r2SCAN with HSE06 band edges + a polaron self-interaction correction gives a B interstitial (Bᵢ) in B-niobium pentoxide (remark: a lower state may be missing; such peaks were too low in GaN) an emission maximum assuming radiative hole capture by a center of charge +2 of 2.64 eV.

r2SCAN with HSE06 band edges predicts that P incorporated on the O sublattice (PO) in cubic yttrium oxide (remark: such peaks were too low in GaN; this method missed its lab check on levels) has an emission maximum assuming radiative hole capture by a center of charge -1 of 2.29 eV.

r2SCAN with HSE06 band edges predicts that an Al interstitial (Alᵢ) in paratellurite (tellurium dioxide) (remark: a lower state may be missing; such peaks were too low in GaN) has a vertical emission energy for radiative electron capture by the +2 state of 1.52 eV.

r2SCAN with HSE06 band edges predicts that Fe incorporated on the Al sublattice (FeAl) in ordered Sc₀.₁₂₅Al₀.₈₇₅N in Cm, monoclinic (chemically ordered alloy, 2a site, 4 N neighbors, mean bond length 1.91 Å) (remark: such peaks were too low in GaN; this method missed its lab check on levels) has an emission maximum assuming radiative hole capture by a center of charge -1 of 2.91 eV.

r2SCAN+rVV10 with HSE06 band edges gives Na incorporated on the As sublattice (NaAs) in monoclinic arsenic triselenide in P2₁/c, monoclinic (4e position, CN = 3 (Se), average neighbour distance 2.42 Å) (remark: such peaks were too low in GaN) an emission maximum assuming radiative hole capture by a center of charge -2 of 0.83 eV.

r2SCAN with HSE06 band edges predicts that a C interstitial (Cᵢ) in wurtzite aluminum nitride in P6₃mc, hexagonal (remark: a lower state may be missing; such peaks were too low in GaN) has an emission maximum assuming radiative hole capture by a center of charge 0 of 1.72 eV.

r2SCAN with HSE06 band edges predicts that Li on Si's site in 4H-SiC in P63mc (on the 2a site with 4 C neighbours at a mean 1.88 Å) (remark: such peaks were too low in GaN) has an emission maximum assuming radiative hole capture by a center of charge -2 of 1.52 eV.

r2SCAN+rVV10 with HSE06 band edges predicts that a Mg interstitial (Mgᵢ) in h-boron nitride (remark: a lower state may be missing; the carriers may be the host's own; an unsure finite-size correction; such peaks were too low in GaN) has an emission maximum assuming radiative hole capture by a center of charge +1 of 2.43 eV.

r2SCAN+rVV10 with HSE06 band edges gives a Si interstitial (Siᵢ) in GeAsSe in Pnna, orthorhombic (remark: a lower state may be missing; the guest may have taken a host atom's site; such peaks were too low in GaN) a vertical emission energy for radiative electron capture by the +1 state of 1.06 eV.

r2SCAN with HSE06 band edges gives Pt incorporated on the Ti sublattice (PtTi) in anatase (titanium dioxide) (remark: a charge may not be stable; such peaks were too low in GaN) a vertical emission energy for radiative electron capture by the +1 state of 1.77 eV.

r2SCAN with HSE06 band edges gives Ir incorporated on the Hf sublattice (IrHf) in m-hafnium oxide (remark: such peaks were too low in GaN) a vertical emission energy for radiative electron capture by the 0 state of 2.22 eV.

r2SCAN with HSE06 band edges predicts that interstitial Co in GeSi3 in P-4m2 (an ordered alloy) (remark: a lower state may be missing; such peaks were too low in GaN; this method missed its lab check on levels) has an emission maximum assuming radiative hole capture by a center of charge 0 of 0.70 eV.